DFT results

Q: What does r2SCAN give for ThRhSb (space group Pnma, orthorhombic)?
A: The density is 10.50 g/cm³, the signed distance to the hull of all other phases (positive above) is 91 meV atom⁻¹, the cohesive energy is 5.73 eV/atom and the total density of states (TDOS) at E<sub>F</sub> is 0.04 per eV per atom.

Q: What does PBE give for ZrPd<sub>2</sub>Au (space group I4/mmm, tetragonal)?
A: The density is 12.19 g/cm³, the signed distance to the hull of all other phases (positive above) is -4 meV atom⁻¹, the cohesive energy is 4.90 eV/atom and the total density of states (TDOS) at E<sub>F</sub> is 0.36 per eV per atom.

Q: What does r²SCAN+rVV10 give for MgTeO<sub>3</sub> (space group Pnma, orthorhombic)?
A: The density is 5.56 g/cm³, the signed distance to the hull of all other phases (positive above) is 46 meV atom⁻¹ and the cohesive energy is 4.49 eV/atom.

In the lab, GdN (Fm-3m) shows a density of 9.103 g/cm³ (X-ray).
Task: estimate the r2SCAN result for B1 GdN.
Answer: density 9.24 g/cm³, signed distance to the hull of all other phases (positive above) -497 meV atom⁻¹, cohesive energy 6.18 eV/atom and total density of states (TDOS) at E<sub>F</sub> 0.03 per eV per atom

Q: What does r²SCAN+rVV10 give for TlSbO<sub>2</sub> (space group C2/c, monoclinic)?
A: The density is 7.47 g/cm³ and the cohesive energy is 3.93 eV/atom.

Task: estimate the PBE result for ScMg<sub>3</sub> (space group I-43m, cubic).
Answer: density 2.09 g/cm³, signed distance to the hull of all other phases (positive above) 37 meV atom⁻¹, cohesive energy 2.15 eV/atom and total density of states (TDOS) at E<sub>F</sub> 0.77 per eV per atom

Q: What does r²SCAN+rVV10 give for Cd(ClO3)2 (space group Fdd2)?
A: The density is 4.02 g/cm³, the signed distance to the hull of all other phases (positive above) is 220 meV atom⁻¹ and the cohesive energy is 2.64 eV/atom.

Q: What does r2SCAN give for BaSr<sub>3</sub>ZnF<sub>10</sub> (space group I4mm, tetragonal)?
A: The density is 4.82 g/cm³ and the cohesive energy is 5.06 eV/atom.

Task: estimate the r2SCAN result for CaRuIrSi<sub>2</sub> (space group I-4m2, tetragonal).
Answer: density 7.71 g/cm³, signed distance to the hull of all other phases (positive above) -23 meV atom⁻¹, cohesive energy 5.90 eV/atom and total density of states (TDOS) at E<sub>F</sub> 0.49 per eV per atom

Task: estimate the r²SCAN+rVV10 result for AgTi<sub>2</sub>TaS<sub>6</sub> (space group R-3, rhombohedral).
Answer: density 4.97 g/cm³, signed distance to the hull of all other phases (positive above) 29 meV atom⁻¹, cohesive energy 5.23 eV/atom and total density of states (TDOS) at E<sub>F</sub> 0.47 per eV per atom

Q: What does r2SCAN give for YBi<sub>2</sub>O<sub>4</sub>Cl (space group P4/mmm, tetragonal)?
A: The density is 7.51 g/cm³, the signed distance to the hull of all other phases (positive above) is -77 meV atom⁻¹ and the cohesive energy is 4.88 eV/atom.

Task: estimate the r2SCAN result for ScNbO<sub>4</sub> (space group P-1, triclinic).
Answer: density 3.78 g/cm³, signed distance to the hull of all other phases (positive above) 106 meV atom⁻¹ and cohesive energy 6.89 eV/atom

Task: estimate the r2SCAN result for ZrTc<sub>2</sub>Sb (space group Fm-3m, cubic).
Answer: density 9.97 g/cm³, signed distance to the hull of all other phases (positive above) 68 meV atom⁻¹, cohesive energy 5.52 eV/atom and total density of states (TDOS) at E<sub>F</sub> 0.69 per eV per atom

When BaLu2Se4 (Pnma) is measured, the density is 6.97 g/cm³ (CaFe2O4 type, X-ray).
Q: What does r²SCAN+rVV10 give for BaLu<sub>2</sub>Se<sub>4</sub> (space group Pnma, orthorhombic)?
A: The density is 6.94 g/cm³, the signed distance to the hull of all other phases (positive above) is -68 meV atom⁻¹ and the cohesive energy is 5.42 eV/atom.

Task: estimate the r2SCAN result for Tl2ThF6 (space group P-62m, hexagonal).
Answer: density 7.98 g/cm³, signed distance to the hull of all other phases (positive above) 0 meV atom⁻¹ and cohesive energy 5.06 eV/atom

Q: What does r²SCAN+rVV10 give for LiBiO<sub>2</sub> (space group Ibam, orthorhombic)?
A: The density is 7.22 g/cm³, the signed distance to the hull of all other phases (positive above) is 12 meV atom⁻¹ and the cohesive energy is 4.09 eV/atom.

Q: What does r2SCAN give for TaAs (space group I4<sub>1</sub>md, tetragonal)?
A: The density is 12.25 g/cm³, the signed distance to the hull of all other phases (positive above) is -54 meV atom⁻¹, the cohesive energy is 6.05 eV/atom and the total density of states (TDOS) at E<sub>F</sub> is 0.05 per eV per atom.

Q: What does r2SCAN give for LaY2O3Br3 (space group C2/m)?
A: The density is 5.11 g/cm³, the signed distance to the hull of all other phases (positive above) is 12 meV atom⁻¹ and the cohesive energy is 5.98 eV/atom.

Q: What does r2SCAN give for IrB<sub>3</sub>S<sub>3</sub> (space group Cm, monoclinic)?
A: The density is 6.24 g/cm³, the signed distance to the hull of all other phases (positive above) is 79 meV atom⁻¹ and the cohesive energy is 5.30 eV/atom.

In experiments on ScO(OH) (orthorhombic, Cmcm), the density is 3020 kg/m³, or 3.02 g/cm³.
Q: What does r2SCAN give for alpha-ScO(OH) (space group Pnma, orthorhombic)?
A: The density is 3.27 g/cm³, the signed distance to the hull of all other phases (positive above) is -7 meV atom⁻¹ and the cohesive energy is 5.83 eV/atom.

In experiments on Al (Fm-3m), the density is 2.7 g/cm³ (cubic, 293 K) and the cohesive energy is 3.34 eV per atom.
Q: What does PBE give for Al (space group Fm-3m)?
A: The density is 2.72 g/cm³, the signed distance to the hull of all other phases (positive above) is 1 meV atom⁻¹, the cohesive energy is 3.43 eV/atom and the total density of states (TDOS) at E<sub>F</sub> is 0.40 per eV per atom.

Task: estimate the r²SCAN+rVV10 result for Sr2CuO2Br (space group R-3m).
Answer: density 4.43 g/cm³ and cohesive energy 4.83 eV/atom

Task: estimate the r²SCAN+rVV10 result for Cu2BeI4 (space group I41/a).
Answer: density 4.73 g/cm³ and cohesive energy 2.83 eV/atom

Q: What does r2SCAN give for NdMg<sub>2</sub>Ni (space group Cmcm, orthorhombic)?
A: The density is 4.86 g/cm³, the signed distance to the hull of all other phases (positive above) is -4 meV atom⁻¹ and the total density of states (TDOS) at E<sub>F</sub> is 0.60 per eV per atom.

In the lab, TiB (Pnma) shows a density of 4.5 g/cm³ and a cohesive energy of 279 kcal/mol (298 K).
Q: What does r2SCAN give for FeB-type TiB?
A: The density is 4.60 g/cm³, the signed distance to the hull of all other phases (positive above) is -24 meV atom⁻¹, the cohesive energy is 6.33 eV/atom and the total density of states (TDOS) at E<sub>F</sub> is 0.45 per eV per atom.

Q: What does r²SCAN+rVV10 give for Cs<sub>3</sub>BiTe<sub>4</sub> (space group P1, triclinic)?
A: The density is 5.16 g/cm³, the signed distance to the hull of all other phases (positive above) is 83 meV atom⁻¹ and the cohesive energy is 2.70 eV/atom.

Task: estimate the PBE result for BaAuSn3 (space group I4mm).
Answer: density 7.80 g/cm³, signed distance to the hull of all other phases (positive above) -30 meV atom⁻¹, cohesive energy 3.42 eV/atom and total density of states (TDOS) at E<sub>F</sub> 0.30 per eV per atom

Task: estimate the r²SCAN+rVV10 result for Pd<sub>5</sub>Au<sub>2</sub>Bi (space group I4/mmm, tetragonal).
Answer: density 14.29 g/cm³, cohesive energy 4.19 eV/atom and total density of states (TDOS) at E<sub>F</sub> 0.423 per eV per atom

Q: What does r²SCAN+rVV10 give for Y5IrPt2As2 (space group Cmcm) (no spin)?
A: The density is 8.54 g/cm³, the cohesive energy is 6.13 eV/atom and the total density of states (TDOS) at E<sub>F</sub> is 0.383 per eV per atom.

Q: What does r²SCAN+rVV10 give for MgGeTe<sub>2</sub> (space group P-3m1, trigonal)?
A: The density is 5.48 g/cm³ and the cohesive energy is 3.19 eV/atom.

Q: What does r2SCAN give for Cs<sub>20</sub>K<sub>6</sub>Si<sub>6</sub>O<sub>25</sub> (space group R3, rhombohedral)?
A: The density is 4.07 g/cm³, the signed distance to the hull of all other phases (positive above) is 38 meV atom⁻¹ and the cohesive energy is 4.13 eV/atom.

Q: What does r²SCAN+rVV10 give for β-AuSe (space group C2/m, monoclinic)?
A: The density is 9.78 g/cm³, the signed distance to the hull of all other phases (positive above) is -55 meV atom⁻¹, the cohesive energy is 3.35 eV/atom and the total density of states (TDOS) at E<sub>F</sub> is 0.04 per eV per atom.